Computed values

Task: estimate the r2SCAN0 result for huntite-type Al3TmB4O12.
Answer: calculated E_LUMO − E_HOMO 6.680 eV and maximum spin magnetic moment on a single atom 1.996 μB

Q: What does PBEsol give for tetragonal Al5Cu3Co (100) (I-4m2, no. 119) (4.0 Å film)?
A: The work function is 4.53 eV.

Q: What does LDA+SOC give for Cu3Au-type Mn3Sb (111) (8.7 Å film)?
A: The density of electronic states g(E) within roughly 0.2 eV on either side of the Fermi level is 1.304 states/eV per atom, the maximum spin magnetic moment on a single atom is 2.792 μB and the largest orbital moment magnitude on any atom is 0.031 μB.

Q: What does r2SCAN+rVV10 give for the (010) surface of ScVO4 (P2/c) (5.2 Å film)?
A: The E_vac − E_CBM is 4.90 eV.

Q: What does HSE06 give for the As_O defect (site 1 of 2) in ramsdellite TiO2 (1 in 16) (remark: doubtful: it includes the strain energy of another functional's geometry)?
A: The energy of substitution is 7.18 eV.

Task: estimate the PBEsol result for the Rh_Ir defect in orthorhombic IrLa3O7 (Cmcm, no. 63) (1 in 4).
Answer: energy of substitution 0.20 eV

Q: What does PBEsol give for hexagonal BiSnPt2 (11-20) (P-6m2, no. 187) (6.4 Å film)?
A: The surface energy σ is 0.98 J/m².

Task: estimate the r2SCAN result for the V_Al^{×} defect (site 1 of 4) in rhombohedral ordered AlP0.25As0.75 (R3m, no. 160) (32-atom cell, from the pure elements).
Answer: defect formation energy 5.06 eV

Q: What does r2SCAN give for Ba2CdAsBi (Cmc21) (remark: doubtful: the gap is so narrow that the bands may be inverted)?
A: The conduction-band effective mass is 0.10 m_0.

Task: estimate the r2SCAN result for hexagonal GaBa4Ge7 (P-6m2, no. 187).
Answer: density of electronic states g(E) within roughly 0.4 eV on either side of the Fermi level 0.511 states/eV per atom

Q: What does r2SCAN+SOC give for rhombohedral In4Ag2PdLa (R-3m, no. 166) (remark: doubtful: it includes the strain energy of another functional's geometry)?
A: The formation enthalpy is -0.38 eV per atom.

Task: estimate the PBEsol+D3(BJ) result for the Ag_Mg defect in hexagonal Al3Mg2B10 (P6/mmm, no. 191) (12.5% Ag) (remark: doubtful: differences from other cells or methods may come from unequal k-meshes, smearings or other settings).
Answer: density of electronic states g(E) within roughly 0.4 eV on either side of the Fermi level 0.122 states/eV per atom

Task: estimate the PBEsol result for rhombohedral Fe5Mn3 (11-20) (R-3m, no. 166) (6.1 Å film) (remark: doubtful).
Answer: mean NN distance 2.365 Å, film thickness measured between the outermost atomic centers 4.898 Å and minimum atomic pair distance r_min 2.328 Å

Task: estimate the r2SCAN+SOC result for the V_Zn^{×} defect in tetragonal Ga4ZnIr (I4/mcm, no. 140) (24-atom cell, from the pure elements).
Answer: defect formation energy 0.86 eV

Q: What does PBEsol give for the Hg_Ag defect in orthorhombic CdAg2Ca5 (Fmmm, no. 69) (1 in 8)?
A: The energy of substitution is -0.55 eV.

Q: What does rev-vdW-DF2 give for the (110) surface of Heusler ZrNi2Ga (Fm-3m) (4.3 Å film) (remark: doubtful: it includes the strain energy of another functional's geometry)?
A: The surface energy σ is 1.78 J/m².

Q: What does r2SCAN+rVV10 give for a neutral Sc vacancy in ScAu4 (C2/m) (30-atom cell) (remark: doubtful: the average over energy may be far from the value at the Fermi level itself, and can even change the other way)?
A: The density of electronic states g(E) within roughly 0.4 eV on either side of the Fermi level is 0.325 states/eV per atom.

Task: estimate the r2SCAN result for the (010) surface of Zr2IrPtSi2 (Pmn21) (13.1 Å film).
Answer: work function 4.88 eV

Task: estimate the PET-OMAD-S (machine-learned potential) result for monoclinic Cu2SiSe3 (Cc, no. 9).
Answer: V/N 20.3 Å^3/atom

Q: What does rVV10 give for RhPoBr (C2/m)?
A: The wavenumber of the lowest-lying optical phonon at the Brillouin zone centre (negative if imaginary) is 59.82 cm^-1.

Q: What does PBEsol give for N substituting for S in galena (PbS) (Fm-3m) (1 in 16) (remark: doubtful)?
A: The energy of substitution is 3.40 eV.

Q: What does PBEsol give for orthorhombic Mo2W3V3 (010) (Immm, no. 71) (10.9 Å film)?
A: The density of electronic states g(E) within roughly 0.2 eV on either side of the Fermi level is 0.737 states/eV per atom.

Q: What does HSE06 give for a two-dimensional structure of rhombohedral InSnSbTe4 (R3m, no. 160) (2 layers) (remark: doubtful)?
A: The E_vac − E_VBM is 5.46 eV.

Q: What does PBEsol give for hexagonal ZnPtBa (P-6m2, no. 187)?
A: The elastic tensor component C13 is 37.75 GPa, the elastic tensor component C33 is 68.67 GPa, the elastic tensor component C44 is 23.69 GPa, the Voigt-Reuss-Hill Poisson ratio ν_VRH is 0.349, the aggregate compressional wave velocity VP is 3.148 km s⁻¹ and the transverse elastic wave velocity in the polycrystal is 1.518 km s⁻¹.

Q: What does r2SCAN give for Sn substituting for Cr (8-fold site) in Cr4VTe8 (P-3m1) (1 in 8)?
A: The energy of substitution is 0.95 eV.

Q: What does PET-OMat-S (machine-learned potential) give for HfTiSi (P-62m)?
A: The V/N is 17.3 Å^3/atom.

Q: What does LDA give for a neutral Sr vacancy (3-fold site) in Sr4N2HBr (R-3m) (32-atom cell, from the pure elements) (remark: doubtful: it includes the strain energy of another functional's geometry)?
A: The defect formation energy is 5.10 eV.

Q: What does optB88-vdW give for cubic InCuNi4 (F-43m, no. 216) (remark: not the ground state; doubtful)?
A: The density of electronic states g(E) within roughly 0.4 eV on either side of the Fermi level is 0.977 states/eV per atom.

Task: estimate the LDA result for the Ni_Al defect (next to 8 Al and 4 Ti) in r-Al2Ti (1 in 16).
Answer: energy of substitution 0.01 eV

Task: estimate the r2SCAN result for the Ni_Ta defect in body-centered cubic Ta (1 in 32).
Answer: lattice parameter a 3.291 Å, average distance from the dopant site to its 8 nearest neighbors 2.804 Å and relative change in mean atomic volume -1.232 %

Q: What does PBEsol give for a neutral Fe vacancy in Ti2FeIr (P4/mmm) (32-atom cell)?
A: The density of electronic states g(E) within roughly 0.4 eV on either side of the Fermi level is 0.781 states/eV per atom, the spin polarization near the Fermi level is 21.04 %, the net spin magnetisation per cell is 2.582 μB and the maximum spin magnetic moment on a single atom is 0.929 μB.

Task: estimate the r2SCAN result for trigonal RuLiRbF6 (11-20) (P312, no. 149) (5.3 Å film) (remark: doubtful: the run may have ended in a false, metastable or unconverged electronic or spin state).
Answer: E_vac − E_CBM 5.26 eV